According to HSE06, interstitial As in ScAl7N8 (Cm) (an ordered alloy) (remark: a lower state may be missing; an unsure finite-size correction; the host's gap may be too narrow; this method missed its lab check) has a (+5/+3) CTL above the VBM of 1.38 eV and a (+5/+3) CTL below the CBM of 4.00 eV.
At the HSE06 level, an O atom (bonded to 1 Al at 1.88 Å and 2 Zr at 2.05 to 2.14 Å; 2.8 Å from the defect's centre; 1.7 Å into the amorphous ZrO2 from the interface) at an O vacancy (charge +2; 3.1 Å into the amorphous ZrO2 from the interface) in a stack of amorphous ZrO2 on amorphous Al2O3 (remark: one small model of the interface; includes a wider rearrangement of the stack) shows a ground-state intrinsic atomic orbital (IAO) charge on the oxygen atom of -0.84 e.
According to PBE0-D3(BJ)//ωB97X-D3(BJ), gaseous ClO⁺ (triplet, cation of: chlorine monoxide) (remark: the singlet is spin-contaminated, so the true gap is probably about twice this) has a triplet-to-singlet electronic energy change of 0.39 eV.
At the r2SCAN+rVV10 level, Ca/Si co-substituted wurtzite GaN with cation-site fractions of 8.33% Ca and 8.33% Si ((0001) film at -2% biaxial strain, one quasi-random Ga40Ca4Si4N48 cell) (remark: not checked against measurements) shows an a lattice parameter of 3.137 Å and a lattice constant c of 5.275 Å.
At the ωB97M-V//ωB97X-D3(BJ) level, the gas-phase dissociation MoOS2 → MoOS + S (remark: not checked against measurements) shows a BDE(0 K) of 3.97 eV.
According to ωB97M-V//ωB97X-D3(BJ), gaseous Ir(PH3)⁻ (triplet, anion of: (phosphine)iridium) (remark: the singlet is spin-contaminated, so the true gap is probably about twice this; a ground state's spin is unsure) has a triplet-to-singlet electronic energy change of 0.07 eV.
At the PBEsol on HSE06 geometries level, Cu_{In} in c-In2O3 (charge -1, spin 1/2, on the In site with 6 O at a mean 2.19 Å, about C2 symmetry, nucleus: In with 6 O at 2.13 to 2.27 Å, 3.41 Å from the atom with the most spin, mean of 2 alike) (remark: the isotropic part lacks core polarization) shows an A_iso(¹¹⁵In) of -50.1 MHz and a ¹¹⁵In dipolar hyperfine coupling T (A∥ = A_iso + 2T) of 0.06 MHz.
According to ωB97X-D3(BJ), the gas-phase oxidative addition IrCp(CO) + CH3OH → IrH(CH3O)Cp(CO) has a Hirshfeld partial charge on Ir in the reaction product of 0.21 e.